First-principles data

Calculations on Se-doped 3C-SiC (F-43m, 7.6×10²⁰ cm⁻³, 1.56% of C sites substituted) (periodic dopants in charge state q = 0, undoped lattice parameters from r2SCAN, w/o SOC) with r²SCAN (remark: the same calculation in HSE06 missed its lab check) yield an electron optical mass (pristine host, rigid-band model, same carrier concentration) of 0.372 m₀ and a ħω_p (unscreened, undoped host in the RBA, equal electron density) of 2.37 eV.

Calculations on InAlP2 (P-4m2) with Se on 6.25% of the P sites (1.4×10²¹ cm⁻³) (ordered alloy, periodic array of neutral dopants, at the undoped r2SCAN lattice, no spin-orbit coupling) with TASK on r2SCAN geometries (remark: the same calculation in HSE06 missed its lab check) yield an electron optical mass (pristine host, rigid-band model, same carrier concentration) of 0.455 m₀ and a ħω_p (unscreened, undoped host in the RBA, equal electron density) of 2.03 eV.

Calculations on substitutional Si_(1−x)Zn_x (Fd-3m, x = 3.12%, [Zn] = 1.5×10²¹ cm⁻³) (periodic dopants in charge state q = 0, undoped lattice parameters from r2SCAN, w/o SOC) with HSE06 on r2SCAN geometries (remark: this method missed its lab check) yield a rigid-band optical mass of the undoped host at the same hole density of 0.430 m₀ and a rigid-band unscreened plasma energy of the pristine host at equal hole density of 3.15 eV.

With TASK on r2SCAN geometries, we obtain for cubic SrTiO3 (Pm-3m) with Sb/(Sb+Ti) = 12.5% (2.1×10²¹ cm⁻³) (periodic dopants in charge state q = 0, undoped lattice parameters from r2SCAN, w/o SOC) (remark: the same calculation in HSE06 missed its lab check; forms that distort the whole host were lower) an electron optical mass (pristine host, rigid-band model, same carrier concentration) of 0.803 m₀ and a ħω_p (unscreened, undoped host in the RBA, equal electron density) of 1.90 eV.

With HSE06 on r2SCAN geometries, we obtain for SiGe (F-43m) with Be on 3.12% of the Ge sites (7.3×10²⁰ cm⁻³) (ordered alloy, periodic array of neutral dopants, at the undoped r2SCAN lattice, no spin-orbit coupling) (remark: this method missed its lab check) a rigid-band optical mass of the undoped host at the same hole density of 0.349 m₀ and a rigid-band unscreened plasma energy of the pristine host at equal hole density of 2.41 eV.

Calculations on GaAlAs2 (P-4m2) with Se on 6.25% of the As sites (1.4×10²¹ cm⁻³) (ordered alloy, periodic array of neutral dopants, at the undoped r2SCAN lattice, no spin-orbit coupling) with TASK on r2SCAN geometries (remark: the same calculation in HSE06 missed its lab check) yield an electron optical mass (pristine host, rigid-band model, same carrier concentration) of 0.382 m₀ and a ħω_p (unscreened, undoped host in the RBA, equal electron density) of 2.22 eV.

Calculations on 2H-MoSe2 (P63/mmc) substitutionally doped with bromine to 6.7×10²⁰ cm⁻³ (2.08% of the selenium sites) (bulk layered compound, periodic impurities in the neutral charge state, lattice vectors from r2SCAN+rVV10 before doping, SOC off) with r2SCAN on r2SCAN+rVV10 geometries (remark: the same calculation in HSE06 missed its lab check) yield an electron optical mass (pristine host, rigid-band model, same carrier concentration) of 0.677 m₀ and a ħω_p (unscreened, undoped host in the RBA, equal electron density) of 1.17 eV.

With TASK on r2SCAN geometries, we obtain for C-doped InAlP2 (P4̅m2), 1.56% C_P, 3.4×10²⁰ cm⁻³ (periodically doped ordered alloy, neutral impurities, r2SCAN cell parameters from before doping, excluding SOC) (remark: the same calculation in HSE06 missed its lab check) an optical effective mass of the undoped host with the same number of holes in a jellium background of 0.581 m₀ and a bare plasma frequency ωp of the pristine host at equal hole density in a uniform neutralising background of 0.898 eV.